Computed values

monoclinic ordered Sn0.25Ge0.75Se (Cm) by r2SCAN+rVV10 -> mean distance from Ge to its 3 nearest neighbours 2.570 Å, mean distance from Sn to its 3 nearest neighbours 2.730 Å